Compound	Symmetry	System	Method	Remark	Result
monoclinic ZrO2	P21/c	Ir on Zr's site, charge +2, spin 3/2, about C1 symmetry, nucleus: O with 1 Ir at 1.87 Å and 2 Zr at 2.34 to 2.40 Å, 1.87 Å from the atom with the most spin	hybrid DFT (HSE06)	-	isotropic hyperfine parameter a for ¹⁷O -11.1 MHz; ¹⁷O dipolar hyperfine coupling T (A∥ = a_iso + 2T) 11.2 MHz; e²qQ/h for ¹⁷O -4.81 MHz; η_Q 0.35; atomic spin population (Voronoi partitioning) 0.400 electrons; local s-channel spin population (PAW-sphere projection) 0.007 electrons
m-HfO2	-	Zr–Y defect pair (ZrHf–YHf), charge 0, spin 1/2, about C1 symmetry, nucleus: O with 2 Hf at 2.14 to 2.16 Å and 1 Y at 2.37 Å, with the most spin	hybrid DFT (HSE06)	-	isotropic hyperfine parameter a for ¹⁷O -44.0 MHz; ¹⁷O dipolar hyperfine coupling T (A∥ = a_iso + 2T) -118 MHz; e²qQ/h for ¹⁷O -14.3 MHz; η_Q 0.29; atomic spin population (Voronoi partitioning) 0.798 electrons; local s-channel spin population (PAW-sphere projection) 0.011 electrons
cubic Y2O3	Ia-3	O–O defect pair (O(i)–O(i)), charge +1, spin 1/2, about C1 symmetry, nucleus: O with 1 O at 1.46 Å and 3 Y at 2.23 to 2.43 Å, part of the defect, 2.72 Å from the atom with the most spin	r2SCAN on HSE06 geometries	in a test radical the isotropic part was over 25% off the all-electron value	isotropic hyperfine parameter a for ¹⁷O 1.36 MHz; ¹⁷O dipolar hyperfine coupling T (A∥ = a_iso + 2T) -1.37 MHz
alpha-Al2O3	R-3c	Rh on Al's site, charge -3, spin 1/2, about C1 symmetry, nucleus: O with 4 Al at 1.85 to 2.00 Å, 2.97 Å from the atom with the most spin	PBEsol on HSE06 geometries	this charge is never the stable one	isotropic hyperfine parameter a for ¹⁷O -18.6 MHz; ¹⁷O dipolar hyperfine coupling T (A∥ = a_iso + 2T) -2.62 MHz; e²qQ/h for ¹⁷O 2.07 MHz; atomic spin population (Voronoi partitioning) 0.026 electrons
alpha-quartz SiO2	P3_221	K–B defect pair (K(i)–B(Si)), charge +1, spin 1/2, about C1 symmetry, nucleus: O with 1 Si at 1.65 Å and 1 K at 2.44 Å, with the most spin	PBEsol on HSE06 geometries	-	isotropic hyperfine parameter a for ¹⁷O -21.7 MHz; ¹⁷O dipolar hyperfine coupling T (A∥ = a_iso + 2T) -113 MHz; e²qQ/h for ¹⁷O -12.9 MHz; atomic spin population (Voronoi partitioning) 0.774 electrons
HfZrO4	Pc	C on O's site next to F on O's site, polar orthorhombic phase, Hf and Zr in alternate (001) planes, charge 0, spin 1/2, on the O site with 1 Hf and 2 Zr at a mean 2.11 Å and the O site with 2 Hf and 2 Zr at a mean 2.19 Å, about C1 symmetry, nucleus: O with 2 Hf at 2.12 to 2.23 Å and 2 Zr at 2.15 to 2.27 Å, 2.55 Å from the atom with the most spin	hybrid DFT (HSE06)	this charge is never the stable one	isotropic hyperfine parameter a for ¹⁷O -22.9 MHz; ¹⁷O dipolar hyperfine coupling T (A∥ = a_iso + 2T) -8.43 MHz; e²qQ/h for ¹⁷O -1.14 MHz; η_Q 0.84; atomic spin population (Voronoi partitioning) 0.055 electrons; local s-channel spin population (PAW-sphere projection) 0.003 electrons
beta-Ga2O3	-	Ta dopant on a Ga site (TaGa), charge +1, spin 1/2, on the Ga site with 6 O at a mean 2.00 Å, about Cs symmetry, nucleus: O with 2 Ga at 1.85 to 1.97 Å and 1 Ta at 2.01 Å, 2.01 Å from the atom with the most spin, mean of 2 alike	hybrid DFT (HSE06)	sensitive to the k-mesh	isotropic hyperfine parameter a for ¹⁷O 4.17 MHz; ¹⁷O dipolar hyperfine coupling T (A∥ = a_iso + 2T) -4.34 MHz; atomic spin population (Voronoi partitioning) 0.049 electrons; local s-channel spin population (PAW-sphere projection) -0.001 electrons; local p-channel spin population (PAW-sphere projection) 0.002 electrons
rock-salt MgO	-	Zn dopant on a Mg site (ZnMg), charge +1, spin 1/2, about D2h symmetry, nucleus: O with 1 Zn at 2.07 Å and 5 Mg at 2.11 to 2.16 Å, 2.9 Å from the atom with the most spin, mean of 2 alike	DD-PBE0 on HSE06 geometries	-	isotropic hyperfine parameter a for ¹⁷O -16.6 MHz; ¹⁷O dipolar hyperfine coupling T (A∥ = a_iso + 2T) -23.3 MHz; e²qQ/h for ¹⁷O -4.33 MHz; atomic spin population (Voronoi partitioning) 0.138 electrons
cubic In2O3	-	N–N defect pair (NO–NO), charge +2, spin 1, about C2 symmetry, nucleus: O with 4 In at 2.10 to 2.28 Å, 3.25 Å from the atom with the most spin, mean of 2 alike	hybrid DFT (HSE06)	-	isotropic hyperfine parameter a for ¹⁷O -4.50 MHz; ¹⁷O dipolar hyperfine coupling T (A∥ = a_iso + 2T) -1.25 MHz; e²qQ/h for ¹⁷O -1.62 MHz; η_Q 0.35; atomic spin population (Voronoi partitioning) 0.014 electrons; local s-channel spin population (PAW-sphere projection) 0.001 electrons
rutile GeO2	P42/mnm	Sb on Ge's site next to a vacancy of Ge, charge -2, spin 1/2, about C1 symmetry, nucleus: O with 3 Ge at 1.86 to 1.92 Å, 2.56 Å from the atom with the most spin	hybrid DFT (HSE06)	-	isotropic hyperfine parameter a for ¹⁷O -4.34 MHz; ¹⁷O dipolar hyperfine coupling T (A∥ = a_iso + 2T) -4.12 MHz; e²qQ/h for ¹⁷O 7.61 MHz; η_Q 0.09; atomic spin population (Voronoi partitioning) 0.019 electrons; local s-channel spin population (PAW-sphere projection) 0.001 electrons
hafnon (HfSiO4)	-	vacancy–F defect pair (VO–FO), charge 0, spin 1/2, about Cs symmetry, nucleus: O with 1 Si at 1.63 Å and 2 Hf at 2.13 to 2.24 Å, 2.97 Å from the atom with the most spin	DD-PBE0 on HSE06 geometries	this charge is never the stable one	isotropic hyperfine parameter a for ¹⁷O -6.82 MHz; ¹⁷O dipolar hyperfine coupling T (A∥ = a_iso + 2T) -1.27 MHz; atomic spin population (Voronoi partitioning) 0.012 electrons
tetragonal SrTiO3	I4/mcm	Ag on Ti's site, charge -2, spin 1/2, about Ci symmetry, nucleus: O with 1 Ti at 1.76 Å, 1 Ag at 2.24 Å and 3 Sr at 2.50 to 3.01 Å, 2.24 Å from the atom with the most spin, mean of 2 alike	DD-PBE0 on HSE06 geometries	some of the distortion may be the host's own	isotropic hyperfine parameter a for ¹⁷O -3.51 MHz; ¹⁷O dipolar hyperfine coupling T (A∥ = a_iso + 2T) -2.35 MHz; e²qQ/h for ¹⁷O -0.99 MHz; atomic spin population (Voronoi partitioning) 0.009 electrons
InGaZnO4	P2/m	Zn–W defect pair (ZnGa–WIn), Ga and Zn ordered in rows, charge 0, spin 1, on the In site with 6 O at a mean 2.19 Å, about Cs symmetry, nucleus: O with 1 Zn at 2.02 Å, 1 W at 2.03 Å and 2 In at 2.21 to 2.23 Å, 2.03 Å from the atom with the most spin, mean of 2 alike	PBEsol on HSE06 geometries	sensitive to the k-mesh	isotropic hyperfine parameter a for ¹⁷O -7.21 MHz; ¹⁷O dipolar hyperfine coupling T (A∥ = a_iso + 2T) -2.09 MHz; e²qQ/h for ¹⁷O 0.67 MHz; atomic spin population (Voronoi partitioning) 0.048 electrons
Si2N2O	Cmc21	vanadium (V, which isn't a vacancy) on Si's site, charge -2, spin 3/2, about C1 symmetry, nucleus: O with 1 Si at 1.57 Å and 1 V at 1.92 Å, 1.92 Å from the atom with the most spin	DD-PBE0 on HSE06 geometries	-	isotropic hyperfine parameter a for ¹⁷O 3.23 MHz; ¹⁷O dipolar hyperfine coupling T (A∥ = a_iso + 2T) -1.22 MHz; e²qQ/h for ¹⁷O -2.69 MHz; atomic spin population (Voronoi partitioning) 0.054 electrons